Simulation summary

[ωB97X-D3(BJ)] gaseous As(SH), name: (sulfanyl)arsenic: zero-point energy = 0.241 eV
[ωB97X-D3(BJ)] gaseous Mg(EtCp)2⁺, doublet, cation of: bis(ethylcyclopentadienyl)magnesium: zero-point energy = 7.651 eV
[ωB97X-D3(BJ)] gaseous Pd(OAc)2, name: bis(acetato)palladium: zero-point energy = 2.836 eV
[ωB97X-D3(BJ)] gaseous Ru(C2H4)(CO), name: carbonyl(ethylene)ruthenium (remark: a ground state's spin is unsure): zero-point energy = 1.697 eV
[ωB97X-D3(BJ)] gaseous MnS, name: manganese monosulfide: zero-point energy = 0.033 eV, harmonic wavenumber = 532 cm-1
[ωB97X-D3(BJ)] gaseous OsO3F2, name: difluorotrioxoosmium: zero-point energy = 0.412 eV, lowest harmonic wavenumber = 212 cm-1, highest harmonic wavenumber = 1080 cm-1
[ωB97X-D3(BJ)] gaseous EtCpH, name: 1-ethylcyclopentadiene: zero-point energy = 4.099 eV
[ωB97X-D3(BJ)] gaseous AlCl2(hfac)⁻, doublet, anion of: dichloro(hexafluoroacetylacetonato)aluminium: zero-point energy = 1.897 eV
[ωB97X-D3(BJ)] gaseous Ir(OAc)3, name: tris(acetato)iridium: zero-point energy = 4.300 eV
[ωB97X-D3(BJ)] gaseous NI2⁻, triplet, in loosely held pieces, anion of: nitrogen diiodide: zero-point energy = 0.054 eV
[ωB97X-D3(BJ)] gaseous P(OEt)3⁺, doublet, cation of: triethoxyphosphine: zero-point energy = 5.886 eV
[ωB97X-D3(BJ)] gaseous Sc(NH2)2⁻, singlet, anion of: diamidoscandium: zero-point energy = 1.254 eV, lowest harmonic wavenumber = 95 cm-1, highest harmonic wavenumber = 3635 cm-1
[ωB97X-D3(BJ)] gaseous MgCl(NEt2), name: chloro(diethylamido)magnesium: zero-point energy = 3.798 eV
[ωB97X-D3(BJ)] gaseous Al(O)Me⁺, doublet, cation of: methyloxoaluminium: zero-point energy = 1.026 eV, lowest harmonic wavenumber = 146 cm-1, highest harmonic wavenumber = 3161 cm-1
[ωB97X-D3(BJ)] gaseous MoCl3(OiPr)⁺, doublet, cation of: trichloro(isopropoxo)molybdenum: zero-point energy = 2.804 eV
[ωB97X-D3(BJ)] gaseous AsOBr, name: bromooxoarsenic: zero-point energy = 0.100 eV